Simulation summary

O hopping along Si⁰-Si¹⁺-O at a Si(111)/SiO2 interface, model E (entry 21: Si-Si 2.38 Å, Si-O-Si 127°) at -1.5% strain | r²SCAN (VASP, on a learned potential's structure) | E_mig: 5.25 eV
oxygen on a monolayer of Fe on Co on Fe(110) at +3% strain | the mean of r²SCAN and BEEF-vdW | adsorption energy of oxygen at a coverage of 1/4 ML: -3.39 eV | energy to exchange the top two layers with adsorbed oxygen: 0.25 eV atom⁻¹